Formula; Symmetry; Case; Theory; Remark; E_surf [J/m²]
rhombohedral Pb3SnS3Se(11-20) slab; R3m; 4.2 Å thick; HSE06; -; 0.12
Ti2ZnN MAX phase(10-10) slab; -; 5.2 Å thick; HSE06; doubtful: it includes the strain energy of another functional's geometry; 2.15
hexagonal TiPdSi(10-10) slab; P-62m; 9.2 Å thick; PBEsol; -; 2.34
rhombohedral In5N3P2(11-20) slab; R3m; 7.5 Å thick; r2SCAN; -; 0.69
hexagonal MoZn3(0001) slab; P6_3/mmc; 11.1 Å thick; PBEsol; -; 1.88
monoclinic ordered In2S1.5Se1.5(1 0 0) slab; C2; 4.9 Å thick; HSE06; -; 0.30
CdHg2ZnS4; P3m1; (11-20) surface, 8.1 Å film; r2SCAN; -; 0.28
CsBaIrH6; F-43m; (110) surface, 11.7 Å film; HSE06; -; 0.20
monoclinic Nb2Te3(1 0 0) slab; C2/m; 18.6 Å thick; PBEsol; -; 0.15
orthorhombic TiNiP(0 0 1) slab; Pnma; 13.7 Å thick; SevenNet-l3i5 (machine-learned potential); -; 1.74
orthorhombic Ag2Te3(0 1 0) slab; Immm; 8.7 Å thick; HSE06; doubtful: it includes the strain energy of another functional's geometry; 0.37
NbPd7; I4/mmm; (100) surface, 3.9 Å film; vdW-DF3-opt1; doubtful: it includes the strain energy of another functional's geometry; 2.06